{"compound": "bare GaN(10-10)", "system": "S atom (bonded to H and C, and to Ga of the surface) of intact adsorbed EtSH, coverage 1.01 per nm²", "method": "r2SCAN+rVV10", "remark": "at best metastable, as a reacted form is lower", "r(S-H) [Å]": 1.35, "r(S-C) [Å]": 1.84, "S–Ga bond length to the surface [Å]": 2.46, "height z (z = 0 at the top heavy atom of the adsorbate-free surface) [Å]": 2.2}
{"compound": "clean TiN(100) surface", "system": "S atom (in SH; bonded to H, and to 2 Ti of the surface) of the adsorbed product of the step H2S → SH* + H* (H2S dissociates at a bond to H), coverage 0.86 per nm²", "method": "r2SCAN+rVV10", "remark": "the product may have lower forms", "r(S-H) [Å]": 1.35, "min. S-Ti bond length (to surface) [Å]": 2.64, "d_max(S–Ti) to the surface [Å]": 2.65, "height z (z = 0 at the top heavy atom of the adsorbate-free surface) [Å]": 2.2}
{"compound": "clean Ge(100)-p(2×2) with buckled dimers", "system": "S atom (in SH; bonded to H, and to Ge of the surface) of the adsorbed product of the step H2S → SH* + H* (H2S dissociates at a bond to H), coverage 0.78 per nm²", "method": "r2SCAN+rVV10", "remark": "the product may have lower forms", "r(S-H) [Å]": 1.35, "S–Ge bond length to the surface [Å]": 2.25, "height z (z = 0 at the top heavy atom of the adsorbate-free surface) [Å]": 1.6}